Calculated properties

Task: estimate the DFT (r2SCAN) result for BaBeLa2O5 (No. 14).
Answer: elongation of the equilibrium shape 1.1, flatness of the equilibrium shape 1.145, share of the equilibrium shape on its main form of face 27 %, mean surface energy of the equilibrium shape 0.99 J/m², formation energy of a 5 nm particle -3.266 eV per atom and sphericity of the equilibrium shape 0.94

Task: estimate the DFT (r2SCAN) result for Sc3Zr2 (No. 12).
Answer: elongation of the equilibrium shape 1.02, flatness of the equilibrium shape 1.04, share of the equilibrium shape on its main form of face 14.9 %, mean surface energy of the equilibrium shape 1.44 J/m², formation energy of a 5 nm particle 0.301 eV per atom and sphericity of the equilibrium shape 0.95

Q: What does DFT (r2SCAN) give for MgS2Y4 (No. 63)?
A: The elongation of the equilibrium shape is 1.12, the flatness of the equilibrium shape is 1.065, the share of the equilibrium shape on its main form of face is 51 %, the mean surface energy of the equilibrium shape is 0.92 J/m², the formation energy of a 5 nm particle is -1.118 eV per atom and the sphericity of the equilibrium shape is 0.90.

Q: What does r2SCAN+rVV10 give for Hf6NSc (No. 15)?
A: The elongation of the equilibrium shape is 1.03, the flatness of the equilibrium shape is 1.031, the share of the equilibrium shape on its main form of face is 16 %, the mean surface energy of the equilibrium shape is 2.23 J/m², the formation energy of a 5 nm particle is -0.186 eV per atom and the sphericity of the equilibrium shape is 0.96.